At the CCSD(T)//ωB97X-D3(BJ) level, the gas-phase ligand exchange AlH(CH3)2 + TiCl4 → AlH(CH3)Cl + Ti(CH3)Cl3 (remark: not checked against measurements; DFT didn't confirm the whole path; a lower saddle may exist; part of the path wasn't followed, so the barrier may be higher; its basis overbinds saddles with such heavy atoms, so the barrier is probably too low) shows a ΔH‡ (298 K, singlet, vs. separated reactants) of -12.6 kJ/mol. According to HSE06, an N atom (bonded to 4 Ga at 1.91 to 1.96 Å; 3.2 Å from the defect's centre; 1.6 Å into the GaN from the interface at the Ga face (0001) of GaN) at an N vacancy with added O (charge +1; 1.6 Å into the GaN from the interface at the Ga face (0001) of GaN) in a stack of fully strained Al0.25Ga0.75N on (0001) GaN (remark: one small model of the interface; the alloy is an ordered stand-in) has a ground-state N partial charge from intrinsic atomic orbitals of -0.85 e. According to HSE06, K on Al's site in wurtzite AlN (P63mc) (net spin 1 μB at charge -1 and 0 μB at charge -2) (remark: the carrier changes its orbital on the way; such barriers missed their lab check, and real ones can be far lower) has a classical barrier to electron trapping by the defect in charge state -1, from configuration-coordinate curves of 1.73 eV, an E_b (Marcus), electron capture, q = -1 of 2.05 eV and a Marcus-theory energy barrier to hole capture, initial charge -2 of 0.55 eV. According to HSE06 ΔSCF on r2SCAN geometries, an In atom (with a share of the trapped electrons; neighbours O at 2.11, 2.30, 2.44 and 2.55 Å; nearest metal Ga at 2.75 Å; 3.47 Å from the defect) at interstitial H (charge -1; as a hydroxyl; nearest metals Ga at 2.5 Å, Zn at 2.7 Å, In at 2.7 Å, Ga at 3.0 Å and In at 3.0 Å) in amorphous In-Ga-Zn-O (In:Ga:Zn = 1:4:1) (remark: not checked against measurements; a learned potential made the glass; it may ionize in a larger cell; metals trap two of the electrons, and in HSE06 such forms are almost never as stable as charge +1; includes a lasting rearrangement of the glass; without the cell's charged background, about 0.2 eV higher per unit of positive charge) has an In 3d core-level shift (CLS) from the mean In binding energy in the pristine film of -0.83 eV. At the r2SCAN on HSE06 geometries level, a Ga_Al-Cl_O pair in α-alumina (charge +2, spin 1/2, about C1 symmetry, nucleus: O with 3 Al at 1.87 to 2.04 Å and 1 Ga at 2.11 Å, 2.64 Å from the atom with the most spin) (remark: the sign means little, as η is near 1) shows a ¹⁷O quadrupolar coupling constant C_Q of 1.88 MHz. According to r2SCAN+rVV10 on rev-vdW-DF2 geometries, an ordered monolayer of the amine C10H6F17N (R-NH2 → RNH2*, R = 1H,1H,2H,2H-perfluorodecyl) on clean Cu(110) single-crystal surface (remark: not checked against measurements; a thicker slab binds a little more weakly; a small difference, which magnifies errors) has a ΔE per added molecule (2.79 → 3.19 molecules/nm², ΔE < 0 favorable) of -1.7 eV and a ΔE per added molecule (3.19 → 3.72 molecules/nm², ΔE < 0 favorable) of -1.8 eV. According to RPBE//r2SCAN+rVV10, the reaction O-BCl2* + H2O2 → O-BCl(OOH)* + HCl (co-reactant's ligand exchange; following O-H* + BCl3 → O-BCl2* + HCl; the grafted B is bonded to one O of the surface) on α-cristobalite SiO2(101) with 4.9 single silanols per nm² (1.63 nm² cell) (remark: r2SCAN+rVV10 missed its lab check on barriers) has an energy barrier relative to the adsorbed reactants of 0.32 eV, an energy of the transition state with respect to the infinitely separated reactants of 0.18 eV, a back-reaction barrier from the surface-bound products of 0.66 eV and an effective barrier with desorption included (largest climb from any state to a later one along the reaction path) of 0.32 eV. According to r2SCAN on HSE06 geometries, N on O's site next to Zr on La's site in hexagonal La2O3 (P-3m1) (charge +3, spin 1/2, on the O site with 4 La at a mean 2.39 Å, about C1 symmetry, nucleus: O with 1 Zr at 2.14 Å and 4 La at 2.70 to 2.94 Å, 2.73 Å from the atom with the most spin) has a ¹⁷O quadrupolar coupling constant C_Q of 1.21 MHz and a N↑ − N↓ in the atom's Voronoi cell of 0.025 electrons. According to r2SCAN, a Ga atom (bonded to 4 O; 3.11 Å from the defect) at an O vacancy holding one H (charge -1; as H on metal; the missing O was bonded to 3 Ga; nearest metals Ga at 1.4 Å, Ga at 1.7 Å, Ga at 2.1 Å, Ga at 3.1 Å and Ga at 3.5 Å) in amorphous form of Ga2O3 (remark: not checked against measurements; a learned potential made the glass; metals trap two of the electrons; without the cell's charged background, about 0.2 eV higher per unit of positive charge; with the core hole its sign may differ) has an initial-state Ga 1s core-level binding energy shift relative to the Ga average in the defect-free film of 0.14 eV and a ΔE_B(Ga 1s, initial state) with respect to the same site in the defect-free cell of -0.10 eV. At the r2SCAN ΔSCF on r2SCAN+rVV10 geometries level, a Si atom (bonded to 4 F, and to O of the surface) of intact adsorbed SiF4 on monoclinic HfO2(001) after fluorination, with 7.6 F atoms/nm² in bridge sites (areal coverage of 0.95 per square nanometer) (remark: its lab check passed, but had no case like this; one of several forms of this termination; the surface is metastable, as it has a lower form; at best metastable, as a reacted form is lower) shows an E_B(Si 2p3/2) (adsorbate-free surface E_vac = 0, calibrated to one experimental line) of 109.80 eV. At the PW6B95-D3(BJ)//ωB97X-D3(BJ) level, the gas-phase protolysis Al(CH3CH(CH3)O)(CH3)2 + CH3C(O)OH → Al(CH3CH(CH3)O)(CH3C(O)O)(CH3) + CH4 shows an enthalpy of reaction at 298 K of -217.1 kJ/mol. According to scalar-relativistic MP2, an isolated pair of neutral Os and Ir atoms (lowest electronic state found, spin-unrestricted) (remark: unlike r2SCAN's) has a net number of unpaired spins at a separation of 1.2 Å of 1 and a net number of unpaired spins at a separation of 1.8 Å of 1. According to HSE06, Au on C's site in C (Fd-3m) (net spin 1 μB at charge +2 and 2 μB at charge +1) (remark: the spin is unsure; such values missed their lab check) has a PL FWHM (0 K, electron capture, initial charge +2) of 0.16 eV and a luminescence band width at 0 K for capture of a hole by the defect with charge +1 of 0.18 eV. According to RPBE-D3//r2SCAN+rVV10, O2 adsorbed on β-Si3N4(0001) bearing 6.0 Si–H bonds and 6.0 NH groups per nm² (molecularly adsorbed at 0.67 per nm²) (remark: not checked against measurements; at best metastable, as a reacted form is lower in r2SCAN+rVV10; a bond of the surface opens) has an adsorption energy (negative if bound) of -1.49 eV. At the r2SCAN+rVV10 level, a neutral Al atom on Si's site in clean Ge-terminated Si(001)-(2×1) (2.36 nm² surface cell) shows a mean Al–host bond length in the ninth atomic layer of 2.42 Å. At the HISS level, a Pd_In center in cubic indium oxide (indium site having 6 oxygen neighbours, mean distance 2.18 Å, excess of spin-up over spin-down worth 0 μB at charge +1 and 1 μB at charge 0) (remark: the carrier changes its orbital on the way; the host also self-traps holes; such barriers missed their lab check, and real ones can be far lower) shows a classical hole trapping barrier from configuration-coordinate potential energy curves, defect charge 0 before capture of 0.27 eV and a Marcus-theory energy barrier to hole capture, initial charge 0 of 0.23 eV.